Computed values

r²SCAN+SOC run on Mg4IrPdLa2 [Amm2], at the lattice parameters of La2PdIrIn4 finished: density of states within about 0.2 eV of the Fermi level = 0.641 states/eV per atom
hybrid DFT (HSE06) run on Hf3MoN [Pm-3m] finished: density of states within about 0.2 eV of the Fermi level = 0.379 states/eV per atom
DFT (LDA) run on SnAg4In [C2/m], at the lattice parameters of AuAg4Sn finished: density of states within about 0.2 eV of the Fermi level = 0.297 states/eV per atom
DFT (LDA) run on Ti2TaHfN4 [Cmmm] finished: density of states within about 0.2 eV of the Fermi level = 0.405 states/eV per atom
DFT-PBEsol run on NbZr2C2 [C2/c], at the lattice parameters of Ta2NbC2 finished: density of states within about 0.2 eV of the Fermi level = 0.486 states/eV per atom
DFT (LDA) run on IrMn3 [Pm-3m] finished: density of states within about 0.2 eV of the Fermi level = 1.403 states/eV per atom, mean Fermi velocity = 3.336 10⁵ m/s, largest spin moment on one atom = 0.000 μB, spin polarisation near the Fermi level = -1.70 % [measured: ordered moment = 2.6 μB (L12 (AuCu3 type), for Mn)]
rev-vdW-DF2 run on MgPd2Pt2 [Immm] finished: density of states within about 0.2 eV of the Fermi level = 1.010 states/eV per atom
hybrid DFT (HSE06) run on ordered Nb3Mo0.5W1.5 [Amm2] finished: density of states within about 0.2 eV of the Fermi level = 0.691 states/eV per atom
DFT (LDA) run on SnCuMg2 [F-43m] finished: density of states within about 0.2 eV of the Fermi level = 0.425 states/eV per atom
DFT-PBEsol run on V2B3 [Cmcm], ε_biax = +2% in the (001) plane finished: density of states within about 0.2 eV of the Fermi level = 0.405 states/eV per atom, energy relative to the unstrained cell = 13.48 meV/atom, mean in-plane stress, positive in tension = 12.71 GPa
DFT (r2SCAN) run on Al2CuNiRu [I4mm], +2.4% [110] uniaxial strain finished: density of states within about 0.2 eV of the Fermi level = 0.431 states/eV per atom, Drude plasma energy (mean over directions) = 5.160 eV, resistivity times mean free path, ρλ (mean over directions) = 10.48 10⁻¹⁶ Ω m², energy relative to the unstrained cell = 5.601 meV/atom, uniaxial stress, positive in tension = 5.877 GPa
DFT-PBEsol run on AlMgBa [I4/mmm], -1% [110] uniaxial strain finished: density of states within about 0.2 eV of the Fermi level = 0.701 states/eV per atom, energy relative to the unstrained cell = 0.397 meV/atom, uniaxial stress, positive in tension = -0.432 GPa
SCAN+rVV10 run on Cu4SSeTe2 [P3m1] finished: density of states within about 0.2 eV of the Fermi level = 0.709 states/eV per atom
hybrid DFT (HSE06) run on TiRuCu2 [P4/mmm] finished: density of states within about 0.2 eV of the Fermi level = 0.122 states/eV per atom, shear modulus (Hill average) = 79.47 GPa, Young's modulus (Hill average) = 208.8 GPa, elastic constant C11 = 262.1 GPa, elastic constant C12 = 208.3 GPa, elastic constant C13 = 122.9 GPa
TM run on Ga4NP2Sb [P3m1], +2% [1-100] uniaxial strain finished: density of states within about 0.2 eV of the Fermi level = 0.108 states/eV per atom
DFT (LDA) run on CoY2Ge3 [Cm] finished: density of states within about 0.2 eV of the Fermi level = 0.575 states/eV per atom
DFT-PBEsol run on Sc2LaCu [P4mm] (remark: doubtful: two programs disagree under PBEsol) finished: density of states within about 0.2 eV of the Fermi level = 1.313 states/eV per atom, largest spin moment on one atom = 0.468 μB
HSEsol run on Pd2CuIn [P4/mmm] finished: density of states within about 0.2 eV of the Fermi level = 0.217 states/eV per atom, mean Fermi velocity = 7.569 10⁵ m/s
DFT-PBEsol run on hexagonal MoP, ε_biax = +2% in the (11-20) plane finished: density of states within about 0.2 eV of the Fermi level = 0.396 states/eV per atom, mean Fermi velocity = 6.166 10⁵ m/s, Drude plasma energy (mean over directions) = 5.483 eV, resistivity times mean free path, ρλ (mean over directions) = 11.11 10⁻¹⁶ Ω m², energy relative to the unstrained cell = 16.62 meV/atom, mean in-plane stress, positive in tension = 9.281 GPa
hybrid DFT (HSE06) run on AgTi [Pmma], ε_biax = +2.4% in the (010) plane finished: density of states within about 0.2 eV of the Fermi level = 0.602 states/eV per atom, spin polarisation near the Fermi level = -2.84 %, largest spin moment on one atom = 1.299 μB, mean in-plane stress, positive in tension = 4.061 GPa
WC run on PdSb2 [Pnnm], +1.2% [010] uniaxial strain finished: density of states within about 0.2 eV of the Fermi level = 0.400 states/eV per atom, energy relative to the unstrained cell = 1.541 meV/atom, uniaxial stress, positive in tension = 1.544 GPa
DFT (r2SCAN) run on YLu3Sb2Se2 [Cm] finished: density of states within about 0.2 eV of the Fermi level = 0.375 states/eV per atom
MS1 run on Au5Ta [C2/m] finished: density of states within about 0.2 eV of the Fermi level = 0.427 states/eV per atom
DFT (r2SCAN) run on ZnSrLiF6 [P312], under biaxial strain of +1.5% in the (0001) plane, other dimensions fixed finished: density of states within about 0.2 eV of the Fermi level = 1.059 states/eV per atom, energy relative to the unstrained cell = 2.458 meV/atom, mean in-plane stress, positive in tension = 1.843 GPa